DFT results

VC2 (space group P6/mmm, no. 191), at the lattice parameters of VB2 | DFT-PBE (remark: doubtful) | ⟨v_F⟩ 5.219 10⁵ m/s
IrRh2Al (space group P4/mmm, no. 123) | DFT (LDA) | ⟨v_F⟩ 3.668 10⁵ m/s
La3Sc (space group Imm2, no. 44), +2.4% strain along the [010] axis, no transverse cell relaxation | DFT-PBEsol | ⟨v_F⟩ 2.110 10⁵ m/s | strain energy E_s 3.268 meV per atom | tension-positive uniaxial stress 1.426 GPa
InGaNSb (space group P3m1, no. 156), (0001) plane strained biaxially by -0.5% | DFT-PBEsol (remark: doubtful) | ⟨v_F⟩ 4.527 10⁵ m/s
In2NP (space group P-6m2, no. 187) | optB88-vdW | ⟨v_F⟩ 2.266 10⁵ m/s
MnNiBi2 (space group P-3m1) | DFT-PBEsol (remark: doubtful) | ⟨v_F⟩ 4.795 10⁵ m/s
Nb2MnFe (space group P4/mmm, no. 123) | WC (remark: doubtful) | ⟨v_F⟩ 3.162 10⁵ m/s
SnCdSe2 (space group P4/mmm, no. 123), -2.4% uniaxial deformation along [001] | DFT-PBE (remark: doubtful) | ⟨v_F⟩ 6.882 10⁵ m/s